{"formula": "Ba2CaBi2", "sg": "P-3m1", "xc": "r2SCAN+rVV10", "V/N [Å³/atom]": 42.5}